DFT results

TlBa2CuO5 [P4/mmm] by r2SCAN meta-GGA → logarithmic derivative of the magnetic moment with respect to volume 5.92, bulk modulus (K) 99.5 GPa
Zr2Mn4Al3C3 [C2/c] by r2SCAN meta-GGA → logarithmic derivative of the magnetic moment with respect to volume 1.86, bulk modulus (K) 135 GPa
Sc₃Zr₂Al [Cmmm, #65] by r2SCAN meta-GGA → logarithmic derivative of the magnetic moment with respect to volume 1.06, bulk modulus (K) 74.1 GPa
NiIr₃ [R-3m, #166] by r2SCAN meta-GGA → logarithmic derivative of the magnetic moment with respect to volume 3.91, bulk modulus (K) 325 GPa
Mn₂Ni₉Ga [P4/mmm, #123] by r2SCAN meta-GGA → logarithmic derivative of the magnetic moment with respect to volume 0.77, bulk modulus (K) 191 GPa
BaFeCoP2 [I-4m2] by r2SCAN meta-GGA → logarithmic derivative of the magnetic moment with respect to volume 3.15, bulk modulus (K) 67.6 GPa
GdPtP [P-6m2, #187] by r2SCAN meta-GGA → logarithmic derivative of the magnetic moment with respect to volume 0.07, bulk modulus (K) 128 GPa
FeNiAs4 [P2/m] by r2SCAN meta-GGA → logarithmic derivative of the magnetic moment with respect to volume 3.10, bulk modulus (K) 122 GPa
Mn₂FeO₅ [Cmcm, #63] by r2SCAN+U → logarithmic derivative of the magnetic moment with respect to volume 0.43, bulk modulus (K) 167 GPa
BaCuF₆ [R-3m, #166] by r2SCAN meta-GGA → logarithmic derivative of the magnetic moment with respect to volume 0.02, bulk modulus (K) 57.5 GPa
CrNi5 [Cmmm] by r2SCAN meta-GGA → logarithmic derivative of the magnetic moment with respect to volume 1.99, bulk modulus (K) 195 GPa
Co2Ti3Nb(PO4)6 [R3] by r2SCAN+U → logarithmic derivative of the magnetic moment with respect to volume -0.01, bulk modulus (K) 129 GPa
V₃Sn [Cmcm, #63] by r2SCAN meta-GGA → logarithmic derivative of the magnetic moment with respect to volume 6.26, bulk modulus (K) 112 GPa
CeCu2Sn2 [P4/nmm] by r2SCAN meta-GGA → logarithmic derivative of the magnetic moment with respect to volume 0.53, bulk modulus (K) 81.9 GPa
Sr3Fe2GaO9 [P-3m1] by r2SCAN+U → logarithmic derivative of the magnetic moment with respect to volume 0.75, bulk modulus (K) 152 GPa
Ba₈SrGa₂ [C2/m, #12] by r2SCAN meta-GGA → logarithmic derivative of the magnetic moment with respect to volume 0.48, bulk modulus (K) 11.3 GPa
HoCo₄B₄ [P4₂/nmc, #137] by r2SCAN meta-GGA (remark: 4f moments left out) → logarithmic derivative of the magnetic moment with respect to volume 2.47, bulk modulus (K) 238 GPa
Ba₁₂SrCa₃Ru₈O₃₆ [P-3m1, #164] by r2SCAN meta-GGA → logarithmic derivative of the magnetic moment with respect to volume 0.52, bulk modulus (K) 95.9 GPa
Ti6ZnBi2 [P-62m] by r2SCAN meta-GGA → logarithmic derivative of the magnetic moment with respect to volume 11.6, bulk modulus (K) 102 GPa
Mn₂Pt₄Cu₃ [C2/m, #12] by r2SCAN meta-GGA → logarithmic derivative of the magnetic moment with respect to volume 0.42, bulk modulus (K) 188 GPa
Sc₂Ti₂GeSi [P4mm, #99] by r2SCAN meta-GGA → logarithmic derivative of the magnetic moment with respect to volume 0.84, bulk modulus (K) 105 GPa
NbV14W [Cmmm] by r2SCAN meta-GGA → logarithmic derivative of the magnetic moment with respect to volume 5.80, bulk modulus (K) 158 GPa
ScTiFeCo [F-43m, #216] by r2SCAN meta-GGA → logarithmic derivative of the magnetic moment with respect to volume 3.79, bulk modulus (K) 125 GPa
Mn₄Zn₅ [I4/mmm, #139] by r2SCAN meta-GGA → logarithmic derivative of the magnetic moment with respect to volume 0.69, bulk modulus (K) 88.2 GPa
Zr5Cu4Al [P4/mmm] by r2SCAN meta-GGA → logarithmic derivative of the magnetic moment with respect to volume 1.13, bulk modulus (K) 121 GPa
Mn₃Ir₅ [Cmmm, #65] by r2SCAN meta-GGA → logarithmic derivative of the magnetic moment with respect to volume 1.19, bulk modulus (K) 247 GPa
Ba₂Ni₂Ge [R-3m, #166] by r2SCAN+rVV10 → logarithmic derivative of the magnetic moment with respect to volume -0.92, bulk modulus (K) 25.5 GPa
V₅CrGa₂ [P-4m2, #115] by r2SCAN meta-GGA → logarithmic derivative of the magnetic moment with respect to volume 2.46, bulk modulus (K) 128 GPa
Mg₃NiPd₂ [P4/mmm, #123] by r2SCAN meta-GGA → logarithmic derivative of the magnetic moment with respect to volume 4.53, bulk modulus (K) 100 GPa
Cr₂FeAl [Immm, #71] by r2SCAN meta-GGA → logarithmic derivative of the magnetic moment with respect to volume 1.99, bulk modulus (K) 122 GPa
CuSeF [C2/m, #12] by r2SCAN+rVV10 → logarithmic derivative of the magnetic moment with respect to volume 3.13, bulk modulus (K) 36.9 GPa
TiMnCo [Imma, #74] by r2SCAN meta-GGA → logarithmic derivative of the magnetic moment with respect to volume 1.33, bulk modulus (K) 128 GPa